{"compound": "aqueous-phase reaction in which H₂O₂ oxidizes the Ge-H bond of a Ge(SiH₃)₂(OH)-H cluster used to model SiGe", "system": "one-step oxidation, [etchant] = 1 M, 3 extra explicit H2O", "method": "PBE0-D3(BJ)/SMD//B3LYP-D4", "remark": "this method missed its lab check", "ΔG of the reactant complex vs. separated reactants (25 °C) [kJ mol⁻¹]": 16.6, "free energy barrier from the separated reactants at 25 °C for forming Ge–O and H–O bonds and breaking Ge–H and O–O bonds with transfer of 3 H [kJ mol⁻¹]": 119.6, "product-complex free energy at 25 °C, referenced to the free reactants [kJ mol⁻¹]": -362.1}